DFT results

Compound, Space group, System, Functional, Remark, E_form [eV]
Ag₉In₂Bi, "P4/mmm, No. 123", "neutral vacancy on the silver sublattice (VAg) (site 2 of 4), 24-atom supercell, referenced to the pure elements", DFT-HSE06, doubtful: it includes the strain energy of another functional's geometry, 0.69
BaYMnS4, "P2_1/m, no. 11", "neutral manganese on the yttrium site, 28-atom cell, from the pure elements", SevenNet-l3i5 (machine-learned potential), -, 4.64
ZnNbF₆, "P312, No. 149", "neutral argon at an interstitial site (Arᵢ), 24-atom supercell, referenced to the pure elements", DFT-PBEsol, -, 2.66
MoPO₄, "Cmcm, No. 63", "neutral molybdenum self-interstitial (Moᵢ), 48-atom supercell, referenced to the pure elements", DFT-r2SCAN, not the ground state; doubtful, 5.08
ordered In₀.₄Al₀.₆As₀.₈Sb₀.₂, "I4̄m2, No. 119", "neutral vacancy on the arsenic sublattice (VAs) (site 1 of 2), 30-atom supercell, referenced to the pure elements", DFT-PBEsol, -, 2.97
Sr₄RuFe₃O₁₂, "P4/mmm, No. 123", "neutral antisite ruthenium on the iron sublattice (RuFe) (site 1 of 3), 40-atom supercell, referenced to the pure elements", DFT-HSE06, doubtful: it includes the strain energy of another functional's geometry, -1.07
SnZnGe₂O₆, "R3, No. 146", "neutral fluorine at an interstitial site (Fᵢ), 40-atom supercell, referenced to the pure elements", DFT-r2SCAN, -, -1.80
V₃Cr₅, "Im3̄m, No. 229", "neutral antisite vanadium on the chromium sublattice (next to 2 Cr and 6 V), supercell size: 32 atoms, chemical potential limit: Cr-rich", OFR2, doubtful: it includes the strain energy of another functional's geometry, 0.21
U₂Ir₂Sn, "P4/mbm, No. 127", "neutral vacancy on the uranium sublattice (VU), 30-atom supercell, referenced to the pure elements", DFT-PBEsol, -, 2.26
HfV₈W₃, "P3m1, No. 156", "neutral vacancy on the tungsten sublattice (v_W) (next to 3 Hf, 12 V and 1 W), 36-atom supercell, referenced to the pure elements", mBEEF, doubtful: it includes the strain energy of another functional's geometry, 5.84
SrAg₄Ge₂, "P2/m, No. 10", "neutral oxygen at an interstitial site (Oᵢ), 28-atom supercell, referenced to the pure elements", DFT-r2SCAN, -, -1.68
ScHfCuGa, "F4̄3m, No. 216", "neutral antisite gallium on the scandium sublattice (GaSc), 32-atom supercell, referenced to the pure elements", DFT-r2SCAN, -, 1.01